First-principles data

Compound  Symmetry  System  Method  Remark  Result
low-cristobalite SiO2 (101) facet terminated by single silanols at 4.9/nm²  -  Al atom (in CH5AlN; bonded to N and C, and to 2 O of the surface) of the adsorbed product of the step O-AlMe2* + NH3 → O-AlMe(NH2)* + CH4 (earlier: AlMe3 monomer binds at O-H and loses Me as CH4), adsorbed at an areal density of 0.61/nm²  r²SCAN ΔSCF on r²SCAN+rVV10 geometries  not checked against measurements; the product may have lower forms  core-level shift (CLS) of Al 2p3/2 relative to aluminum coordinated to 3 C in the free AlMe3 molecule 0.15 eV; initial-state part of the Al 2p3/2 shift (relative to Al bonded to 3 C in gaseous AlMe3) 0.72 eV; final-state (screening) part of the Al 2p3/2 shift (relative to Al bonded to 3 C in gaseous AlMe3) -0.57 eV
amorphous mixed oxide of indium, gallium and zinc in the atomic proportions 2:1:1  -  O atom (bonded to 1 In, 2 Ga and 1 Zn; 3.73 Å from the defect) at interstitial H (charge +1; as a hydroxyl; nearest metals Zn at 2.2 Å, Ga at 2.4 Å, Zn at 2.4 Å, In at 2.6 Å and In at 2.8 Å)  r2SCAN  not checked against measurements; a learned potential made the glass; without the cell's charged background, about 0.2 eV higher per unit of positive charge; with the core hole its sign may differ  O 1s BE shift (initial state only) vs. mean O BE of the defect-free film 0.47 eV; ΔEB(O 1s, initial state) with respect to the same site in the defect-free cell 0.07 eV
interstitial Si in the subsurface of Al-terminated θ-CuAl2(001)  -  Si areal density 1.4 nm⁻², energetically preferred site between 2.15 and 4.3 Å deep  rev-vdW-DF2  this method missed its lab check on pure metals; a whole plane shifted sideways, so it may depend on the slab's size; metastable, as a structure with a displaced host atom lies lower  absorption energy (Si taken from solid Si, negative if exothermic) 1.96 eV; relative energy (on-surface silicon taken as zero) 1.92 eV
H2O* + F* → HF* + OH* step on the (110) surface of W  -  -  harmonic transition-state theory on RPBE//rev-vdW-DF2  a lower minimum lies just before the saddle  base-10 logarithm of the per-site forward rate constant in s⁻¹ at 200 °C and unit coverages 7.4; base-10 logarithm of the per-site forward rate constant in s⁻¹ at 300 °C and unit coverages 8.3; base-10 logarithm of the per-site forward rate constant in s⁻¹ at 400 °C and unit coverages 8.9
GaAs  F-43m  interstitial Na at the intrinsic stacking fault on (111), charge +1  r²SCAN (VASP)  not checked against measurements; uncertain by about 0.005 eV from the potential step across the fault  minimum segregation energy over sites in the planar fault, for the side of the polar fault on which the defect has the lower energy, negative if bound to the fault -0.443 eV
gaseous Ru(NMe2)⁻  -  anion of: (dimethylamido)ruthenium  ωB97M-V//ωB97X-D3(BJ)  spin-contaminated  spin multiplicity of the lowest electronic state 3
clean C54 TiSi2(001) surface  -  C atom (bonded to 2 H and 2 C) of intact adsorbed EtCOOH, adsorbed at an areal density of 0.64/nm²  r²SCAN ΔSCF on r²SCAN+rVV10 geometries  not checked against measurements; the thin slab distorts; the surface is metastable, as it has a lower form; a bond of the surface opens  core-level C 1s binding-energy shift (relative to C bonded to 2 H and 2 C in gaseous EtCOOH, after adding the adsorbate-free surface's work function) -1.97 eV; initial-state part of the C 1s shift (relative to C bonded to 2 H and 2 C in gaseous EtCOOH, after adding the adsorbate-free surface's work function) 0.14 eV; final-state (screening) part of the C 1s shift (relative to C bonded to 2 H and 2 C in gaseous EtCOOH, after adding the adsorbate-free surface's work function) -2.11 eV
monoclinic ZrO2  -  Mn_Zr defect, chemical potentials referenced to the elemental phases  HSE06  a hybrid suits this metal reservoir poorly; not checked against measurements  formation energy (charge -2, Fermi level at VBM) 11.31 eV
hcp Ru  P63/mmc  Co on Ru's site next to a vacancy of Ru, in the lowest form on its migration path  RPBE  -  on-site magnetic moment of the solute 0.8 μB; defect-induced change in total magnetic moment 0.8 μB
aqueous equilibrium [CoCl3(H2O)3]⁻ + Cl⁻ ⇌ [CoCl4]²⁻ + 3 H2O  -  -  ωB97M-V/C-PCM//B3LYP-D4 with no outer waters  the same calculation in ωB97M-V/SMD missed its lab check  common logarithm of the equilibrium binding constant at 25 °C 5.7
c-CCHCHCH(O)CHCH/Mo(110)  -  -  RPBE//rev-vdW-DF2  the same calculation in rev-vdW-DF2 missed its lab check  formation energy relative to H2O(g), CH4(g) and H2(g) 7.30 eV
AlH(N(CH3)2)(ads) → AlH(ads) + N(CH3)2(ads) on NiAl(110) (Al/Ni-terminated)  -  -  optB88-vdW//rev-vdW-DF2  the same calculation in rev-vdW-DF2 missed its lab check  ETS − EIS, with the adsorbed reactant as initial state 1.05 eV
[Ta(SO4)2(OH)(H2O)3] (solvent: water)  -  dodecahedral, singlet, ligand bound by 4 sulfuryl O; ligand, in any protonation state: sulfate  ωB97M-V/SMD//B3LYP-D4 with no outer waters  -  IAO charge on Ta 1.99 e; average IAO charge per SO4 ligand -1.23 e; mean IAO charge of the aqua ligands 0.26 e; partial charge on the hydroxide ligand from intrinsic atomic orbital analysis -0.30 e; net atomic charge of the most positive H from IAO population analysis 0.458 e
amorphous ZrO2 on amorphous Al2O3  -  Zr atom (bonded to 6 O at 1.99 to 2.61 Å; 2.2 Å from the defect's centre; 0.6 Å into the amorphous ZrO2 from the interface) at an O vacancy (charge +2; 0.3 Å into the amorphous Al2O3 from the interface) in a stack  PBEsol ΔSCF on HSE06 geometries  atoms' shifts narrowly missed their lab check; one small model of the interface; includes a wider rearrangement of the stack; atoms move off their sites; the defect has rebonded away from its first site  final-state contribution to the Zr 3d core-level shift relative to the same atom without the defect -0.04 eV
orthorhombic (Pca2_1) Hf0.5Zr0.5O2(001) ferroelectric capacitor with Mo(110) electrodes at zero bias  -  monodomain film of 8 cation planes, chemically ordered, abrupt contacts, mismatch taken up by straining the bcc Mo, cubic fluorite as the zero of P, top interface decorated with 1/2 extra H per cation in the topmost plane  TASK on r²SCAN+rVV10 geometries  not checked against measurements; such voltages were far off in lab checks, mostly with the wrong sign  Vbi at D = 0 (top electron barrier minus bottom) 0.14 V
H2O–NiSi(010) adsorption system (nickel/silicon surface termination, Miller indices in the b < a < c setting)  -  -  detailed balance with unit sticking on rev-vdW-DF2  this method missed its lab check on binding energies  common logarithm of the desorption rate coefficient k_des in s⁻¹ at 200 °C 9.9; common logarithm of the desorption rate coefficient k_des in s⁻¹ at 300 °C 10.9; common logarithm of the desorption rate coefficient k_des in s⁻¹ at 400 °C 11.6
fluorinated rutile SnO2(110), with 4.7 terminal F and 4.7 bridging F per nm², after replacing 3.1 O per nm² by 2 F each  -  removal of one surface atom as SnF4(g), 1.29 nm² cell  HSE06//r²SCAN+rVV10  not checked against measurements; a rebuilt layer, which a real surface needn't reach; an upper bound; sensitive to the slab's thickness  removal energy of the most easily removed site found, with surface species providing any ligands 0.43 eV
Si0.5Ge0.5(100)-(2×1), with one H on each dimer atom  -  etch step (*Ge)2(*SiH)GeH + H2O2(g) → (*Ge)(*SiH)GeH(OH) + *Ge(OH) (H2O2 breaking the Ge-Ge back bond), 1.22 nm² cell  rev-vdW-DF2//r²SCAN+rVV10  not checked against measurements; one random arrangement of the alloy  pre-reaction adsorption energy, negative for a bound state -0.27 eV; reaction energy relative to the separated reactants, at the most favorable site found -2.77 eV
amorphous Al2O3 with 7.2 OH/nm²  -  reaction [C6H13S]* + Mo(CO)6 → [C6H13S]Mo(CO)5* + CO at a full inhibitor layer of hexanethiol (bound by HexSH + OH* → C6H13S* + H2O; 4.5 per nm²), less one molecule per cell,, lateral cell area: 1.11 nm²  rev-vdW-DF2//r²SCAN+rVV10  not checked against measurements; one patch of a glass that a learned potential made; the slab has a lower form  transition-state energy relative to the separated reactants 2.06 eV; barrier height measured from the adsorbed state 2.53 eV; energy of the adsorbed products relative to the separated reactants 1.16 eV; reaction energy from the separated reactants to the separated products 1.17 eV
SiH4 on F-precovered Ir(111) (13.6 F/nm²)  -  simulation cell of 1.03 nm² in the surface plane  rev-vdW-DF2  this method missed its lab check on clean surfaces; an adsorbed state may be short-lived; it may split as it lands  adsorption energy (negative values indicate binding) -1.42 eV
monoclinic (P21/c) Hf0.5Zr0.5O2 with Si on 3.12% of the cation sites and uncompensated vacancies on 1.56% of the O sites  -  stress-free, one quasi-random Zr16Hf15SiO63 cell  HSE06  not checked against measurements  ⟨ε^S⟩, static relative permittivity 17.9; direction-averaged optical permittivity 4.53; lowest principal static dielectric constant at constant strain 15.0; intermediate principal static dielectric constant at constant strain 18.3; maximum principal value of the clamped static dielectric tensor (constant strain) 20.3
gas-phase dissociation MoCpH(CO) → MoCp(CO) + H  -  -  r²SCAN-D4//ωB97X-D3(BJ)  not checked against measurements; a ground state's spin is unsure  bond dissociation energy (BDE) at 0 K 2.68 eV
amorphous Si2N2O with surface coverages of 1.7 nm⁻² for NH2, 3.4 nm⁻² for OH and 3.4 nm⁻² for NH  -  reaction O-H* + Ru(tmm)(CO)3 → O-Ru(CO)3(tmm·H)* (Ru(tmm)(CO)3 = tricarbonyl(trimethylenemethane)ruthenium), lateral cell area: 1.18 nm²  HSE06-D3(BJ)//r²SCAN+rVV10  r2SCAN+rVV10 missed its lab check on barriers; its edge-sharing tetrahedra may be unusually reactive; one patch of a glass that a learned potential made; the slab has a lower form  barrier height measured from the adsorbed state 1.14 eV; transition-state energy relative to the separated reactants 0.35 eV
non-crystalline In-Ga oxide of metal composition In:Ga = 1:5  -  O atom (neighbours Ga at 1.86 Å (which has 4 O), Ga at 1.93 Å (4 O), Ga at 1.94 Å (4 O); 2.1 Å from the defect) at an O vacancy (charge +2; the missing O was bonded to 3 Ga; nearest metals Ga at 2.0 Å, Ga at 2.2 Å, Ga at 2.3 Å, Ga at 3.2 Å and Ga at 3.9 Å)  HSE06 on r²SCAN geometries  such values missed their lab check; a learned potential made the glass  ¹⁷O NMR quadrupolar coupling parameter C_Q 6.43 MHz; asymmetry parameter η of the electric field gradient tensor 0.43
yttrium-doped Al0.75Sc0.25N, hexagonal BN-like polymorph with planarity enforced, 2.08% cation-site doping  -  fully relaxed, single Al35Sc12YN48 SQS  LDA  not checked against measurements  energy referenced to the wurtzite polymorph 72.0 meV per formula unit
gas-phase dissociative ionization e⁻ + SiH(NHtBu) → Si(NHtBu) + H⁺ + 2 e⁻  -  -  r²SCAN-D4//ωB97X-D3(BJ)  not checked against measurements  0 K thermochemical threshold energy 16.67 eV
protonolysis reaction TiF4(g) + HI(g) → TiF3I(g) + HF(g)  -  -  transition-state theory with Eckart tunneling on ωB97M-V//ωB97X-D3(BJ)  this method missed its lab check on rates  log10 of the fraction of collisions leading to reaction at 100 °C (high-pressure limit) -13.1; log10 of the fraction of collisions leading to reaction at 200 °C (high-pressure limit) -11.0; log10 of the fraction of collisions leading to reaction at 300 °C (high-pressure limit) -9.7; log10 of the fraction of collisions leading to reaction at 400 °C (high-pressure limit) -8.7
rhombohedral LaAlO3  R-3c, No. 167  migration of the fluorine interstitial, path: the lowest for long-range travel, charge -1  HSE06  rough, as the host's stress is far from linear; a rival form or path lies close; depends on the cell's size; not checked against measurements  ΔP_min, lowest principal value of the transition-state elastic dipole tensor less the orientational average of the ground-state one (P > 0 for expansion) -17.4 eV; middle principal value of the elastic dipole difference between the transition state and the orientational average of the ground state, positive for expansion 8.2 eV; highest principal value of the activation elastic dipole tensor (saddle point minus orientation-averaged ground state, positive for expansion) 29.2 eV
amorphous indium gallium oxide (3:1 In:Ga) with one O replaced by Cl  -  fourfold O site in the pristine host with Ga at 1.93 Å and In at 2.14, 2.16 and 2.27 Å, EF = EC, ½Cl2 and ½O2 as references  HSE06 (relaxed in HSE06)  a learned potential made the glass; not checked against measurements; one site in one model  energy required to form the defect in charge state +1 2.28 eV
amorphous mixed oxide of indium, gallium and zinc in the atomic proportions 1:1:2  -  In atom (bonded to 6 O; 3.76 Å from the defect) at interstitial H (charge -1; as H on metal; nearest metals In at 1.8 Å, In at 1.9 Å, Zn at 2.2 Å, Zn at 2.9 Å and Zn at 3.2 Å)  LAK on r²SCAN geometries  such values missed their lab check, which had only other elements; a learned potential made the glass; usually not the lowest form at this charge; includes a lasting rearrangement of the glass  QCC C_Q for In-115 156 MHz
(001)-oriented polar orthorhombic ZrO2 (space group Pca2_1) between short-circuited tantalum-terminated TaC(111) electrodes  -  8-cation-layer single-domain film, rock-salt TaC electrodes strained to match it, atomically abrupt interfaces, polarization relative to the cubic fluorite phase, layers counted from the interface at the tail of the polarization vector  r²SCAN+rVV10  not checked against measurements  average Bader charge of the cations in cation plane 7 2.67 e; average Bader charge of the cations in cation plane 8 2.19 e
Si(111):H with one H on every atop site  -  band of the skeletal bend at Mo bonded to Cl, two O and Si (mixed with the motion of the slab's own bonds; Mo-Cl stretch of Cl bonded to Mo; one mode per cell) at the reacting site after the step Si-H* + MoO2Cl2 → Si-MoO2Cl* + HCl, lateral cell size 1.2 nm²  r²SCAN+rVV10  not checked against measurements; this method's intensities are noisy on Si and Ge, and weak ones by twofold or more; the product may have lower forms; less sure, as it couples to atoms that were held  IR intensity per cell with the field normal to the surface 0.5 km/mol